When LaScCo4B4 (P4/mmm) is calculated with r²SCAN, the reflectance (450 nm) is 45 %, the reflectance (550 nm) is 52 %, the reflectance (633 nm) is 55 % and the reflectance (650 nm) is 56 %.
We ran r²SCAN+rVV10 on CdIn2Se4 (I-42m) and found that its mean Bader basin volume (Cd) is 21.9 Å³, its mean Bader basin volume (In) is 20.9 Å³ and its mean Bader basin volume (Se) is 33.7 Å³.
When PtTeSe (P3m1) is calculated with r²SCAN+rVV10, the volume is 22.6 Å³/atom.
When Sn4Sb3Se (Cmmm) is calculated with r²SCAN+rVV10, the width of hyperbolic range is 0.00 eV and the mean interband ε2 from 800 to 2500 nm is 58.